Simulation summary

antiparallel bilayer of Sb2Te3 sliding from AbCaB CbAcB to AbCaB AcBaC stacking, stacking order: bottom → top, anions: uppercase | DFT (LDA) (remark: not checked against measurements) | Frenkel-Kontorova shear soliton energy: 1.060 eV/nm | line energy of a tensile domain wall in the Frenkel-Kontorova model: 1.747 eV/nm | width of a tensile stacking boundary according to the Frenkel-Kontorova model: 4.61 nm
a bilayer of MoSSe (Se-Mo-S from the bottom) on MoSSe (S-Mo-Se from the bottom) sliding from AbA BcB to AbA CaC stacking, under a vertical pressure of 4 GPa, sites lettered from the bottom, anions in capitals | optB86b-vdW (remark: not checked against measurements; sensitive to the choice of valence shells) | Frenkel-Kontorova shear soliton energy: 1.426 eV/nm | line energy of a tensile domain wall in the Frenkel-Kontorova model: 2.288 eV/nm | width of a tensile stacking boundary according to the Frenkel-Kontorova model: 4.00 nm
Se/Se-interfaced GaSe-type In2SSe bilayer, atomic planes S-In-In-Se-Se-In-In-S from the bottom, sliding AbbA BccB to AbbA CaaC, stacking order: bottom → top, anions: uppercase | r2SCAN+rVV10 (remark: not checked against measurements) | Frenkel-Kontorova shear soliton energy: 0.629 eV/nm | line energy of a tensile domain wall in the Frenkel-Kontorova model: 1.061 eV/nm | width of a tensile stacking boundary according to the Frenkel-Kontorova model: 6.38 nm
a bilayer of PtSSe (S-Pt-Se from the bottom) on PtSSe (Se-Pt-S from the bottom) sliding from AcB CaB to AcB AbC stacking, sites lettered from the bottom, anions in capitals | DFT (LDA) (remark: not checked against measurements) | Frenkel-Kontorova shear soliton energy: 1.023 eV/nm | line energy of a tensile domain wall in the Frenkel-Kontorova model: 1.695 eV/nm | width of a tensile stacking boundary according to the Frenkel-Kontorova model: 4.24 nm
S/S-interfaced GaSe-type Ga2SSe bilayer, atomic planes Se-Ga-Ga-S-S-Ga-Ga-Se from the bottom, sliding AbbA BccB to AbbA CaaC, stacking order: bottom → top, anions: uppercase | optB86b-vdW (remark: not checked against measurements; sensitive to the choice of valence shells) | Frenkel-Kontorova shear soliton energy: 0.716 eV/nm | line energy of a tensile domain wall in the Frenkel-Kontorova model: 1.154 eV/nm | width of a tensile stacking boundary according to the Frenkel-Kontorova model: 6.47 nm
antiparallel bilayer of Bi2Se3 sliding from AbCaB CbAcB to AbCaB AcBaC stacking, stacking order: bottom → top, anions: uppercase | optB86b-vdW (remark: not checked against measurements; sensitive to the choice of valence shells) | Frenkel-Kontorova shear soliton energy: 0.867 eV/nm | line energy of a tensile domain wall in the Frenkel-Kontorova model: 1.436 eV/nm | width of a tensile stacking boundary according to the Frenkel-Kontorova model: 5.46 nm